Simulation summary

r2SCAN run on IrLaO₆Sb (P312) finished: N(E) within ~0.2 eV of EF = 0.448 states/eV per atom, spin polarisation near the Fermi level = -98.22 %, maximum spin magnetic moment on a single atom = 0.539 μ_B
r2SCAN run on Nb₄Ru₅Zn (P4/mmm) finished: N(E) within ~0.2 eV of EF = 0.952 states/eV per atom
PET-OMat-S (machine-learned potential) run on RuCoNi2 (R-3m) finished: incompressibility = 215 GPa
HSE06 run on Ag₂Se₄TiZn (C2) finished: lattice parameter a = 8.480 Å, cell parameter along the b axis = 11.28 Å, c = 5.995 Å, density ρ = 5.281 g/cm3, mean nearest-neighbour distance = 2.473 Å, avg. distance from Ti to its 4 NNs = 2.394 Å
vdW-DF3-opt1 run on Al₂As₅In₃ (I4̄m2), neutral In vacancy (site 1 of 2), 30-atom cell finished: theoretical max. energy gap near EF = 0.351 eV, theoretical E_gap (HOMO-LUMO) = 0.000 eV
HISS run on GdPdTl (P-62m), (10-10) surface, 20.0 Å film finished: N(E) within ~0.2 eV of EF = 0.474 states/eV per atom, spin polarisation near the Fermi level = -9.22 %, maximum spin magnetic moment on a single atom = 7.200 μ_B
HSEsol run on Hg₃MgSTe₃ (Cm) finished: theoretical E_gap = 0.31 eV
PBEsol run on Fe₁₀MnPt (P1) (remark: doubtful) finished: formation energy from the elements = -0.02 eV atom⁻¹
PBEsol run on Br₂Yb (Pnnm), (010) facet, 10.2 Å film (remark: 4f levels left out) finished: electron affinity = 2.93 eV
PBEsol run on Pd₂PtSe₂Te₄ (Cm), Cl at the Se position (next to 3 Pd), 1 in 6 finished: substitution energy E_sub = -0.15 eV
PET-OMAD-S (machine-learned potential) run on B₃N₂P (I4̄m2) finished: G_Hill = 233.0 GPa, Hill Young's modulus EH = 538.2 GPa, elastic stiffness constant C11 = 517.0 GPa, elastic stiffness constant C12 = 73.48 GPa, elastic stiffness constant C13 = 148.4 GPa, elastic stiffness constant C33 = 582.6 GPa
r2SCAN run on AuGa₂IrLa (P4/nmm), (100) facet, 4.3 Å film finished: N(E) within ~0.2 eV of EF = 0.428 states/eV per atom